Simulation summary

| Formula | Symmetry | Case | Functional | Remark | Magnetic moment per atom [μB/atom] | experimental value |
|---|---|---|---|---|---|---|
| FeIr$_2$ | P-3m1, no. 164 | parallel (FM) spin order | DFT-r2SCAN | - | 1.00 | - |
| Gd$_2$InPd$_6$ | P-3m1, no. 164 | +1.5% [0001] uniaxial strain, lateral dimensions fixed | DFT-r2SCAN | - | 1.60 | - |
| ordered MnSe$_{0.2}$Te$_{0.8}$ | I-4m2, no. 119 | - | DFT-HSE06 | not the ground state | 2.50 | - |
| L12 Co$_3$Ti | - | -0.75% uniaxial deformation along [111] | PBEsol+SOC | - | 0.13 | - |
| Al$_2$MnRu$_3$ | P4/mmm, no. 123 | same cell size and shape as MnCo$_3$Al$_2$ | OFR2 | - | 0.34 | - |
| Ca$_2$O$_4$V | Pbam, no. 55 | ferromagnetic (010) planes stacked antiferromagnetically | DFT-r2SCAN | - | 0.00 | - |
| HfLi$_8$Mn$_3$ | P3m1, no. 156 | same cell size and shape as HfMn$_3$Zn$_8$ | DFT-PBEsol | - | 0.87 | - |
| Fe$_5$Ru$_4$Si$_3$ | Imm2, no. 44 | - | DFT-PBEsol | - | 0.99 | - |
| F$_6$InMoNa | P312, no. 149 | same cell size and shape as NaInTiF$_6$ | optB86b-vdW | - | 0.22 | - |
| NbO$_8$TiV$_2$ | P2/m, no. 10 | at 7.5 gigapascals | DFT-r2SCAN | - | 0.25 | - |
| Fe$_3$N$_2$ | I4/mmm, no. 139 | - | DFT-r2SCAN | - | 1.51 | - |
| CoS$_7$ScY$_3$ | P6$_3$, no. 173 | same cell size and shape as Y$_3$CoAlS$_7$ | DFT-PBEsol | - | 0.08 | - |
| FeMnNiPt$_3$ | P4mm, no. 99 | - | DFT-PBEsol | not the ground state | 1.18 | - |
| CoNi$_2$Ru | Pmm2, no. 25 | atomic ordering with Pmm2 symmetry | BEEF-vdW | - | 0.54 | - |
| Pt2PdMn3 | P3m1 | spins alternating (11-20) planes | v2-sregTM | - | 0.00 | - |
| Fe$_{12}$NiPd$_3$ | Pm-3m, no. 221 | - | SOGGA | - | 2.16 | - |
| AlCoFe | P6$_3$/mmc, no. 194 | - | PBEsol+SOC | - | 1.02 | - |
| O$_7$PV$_3$ | R3m, no. 160 | 120° spin structure | DFT-HSE06 | - | 0.00 | - |
| FeRh | I4$_1$/amd, no. 141 | - | DFT-PBEsol | - | 1.28 | FeRh (CsCl-type, Pm-3m): saturation moment per atom 1.85 μB (polycrystal, 52.0 at.% Rh; high-temperature ferromagnetic phase, extrapolated to 0 K, magnetization) |
| Al$_4$CuMn | P4/mmm, no. 123 | same cell size and shape as Ti$_4$MnCu | DFT-HSE06 | - | 0.53 | - |
| Mn$_3$Si | Pm-3n, no. 223 | - | OFR2 | - | 0.56 | - |
| Cs$_2$I$_6$Mn | Fm-3m, no. 225 | - | DFT-HSE06 | - | 0.33 | - |
| BaCaInO$_6$Ru | F-43m, no. 216 | same cell size and shape as BaCaRuAlO$_6$ | SCAN | - | 0.30 | - |
| IrMn | P4/mmm, no. 123 | sheared by +3.6% between the [110] and [001] axes | BLYP+SOC | - | 0.00 | - |
| FePt$_5$ | P4/mmm, no. 123 | - | r²SCAN+SOC | - | 0.67 | - |
| CoPt | P-3m1, no. 164 | - | DFT-r2SCAN | - | 1.15 | CoPt (tetragonal, P4/mmm): saturation moment per atom 1.18 μB (low temperature) |
| CCo$_6$Hf$_2$ | Fm-3m, no. 225 | - | WC | doubtful: the run may have ended in a false, metastable or unconverged electronic or spin state | 0.00 | - |
| Eu$_2$O$_2$S | P-3m1, no. 164 | - | PBEsol+SOC | - | 2.38 | - |
| NiO$_6$Sr$_2$Te | Immm, no. 71 | UUD spin structure | DFT-r2SCAN | - | 0.07 | - |
| CuO$_6$Ta$_2$ | Cmmm, no. 65 | - | DFT-PBEsol | - | 0.11 | - |
| Al$_3$Co$_2$Fe$_2$Si | P4/mmm, no. 123 | -1% uniaxial deformation along [001] | DFT-PBEsol | - | 0.11 | - |
| F$_6$VZr | I4/mmm, no. 139 | - | rSCAN | - | 0.00 | - |